First-principles data

| Compound | Case | Functional | Remark | log₁₀ k at 100 °C (barrier crossing, k in s⁻¹) | log₁₀ k at 200 °C (barrier crossing, k in s⁻¹) | log₁₀ k at 300 °C (barrier crossing, k in s⁻¹) | log₁₀ k at 400 °C (barrier crossing, k in s⁻¹) |
|---|---|---|---|---|---|---|---|
| amorphous SiO2 with 4.1 OH per nm² | reaction O-H* + O-Ti(OEt)3* → (O)2Ti(OEt)2* + EtOH (later ligand exchange; following O-H* + Ti(OEt)4 → O-Ti(OEt)3* + EtOH; the grafted Ti is bonded to one O of the surface), 1.45 nm² cell | transition-state theory on HSE06-D3(BJ)//r2SCAN+rVV10 | r2SCAN+rVV10 missed its lab check on barriers; may be largely strain; one patch of a glass that a learned potential made; the products lie above the transition state | 2.5 | 4.5 | 5.9 | 6.8 |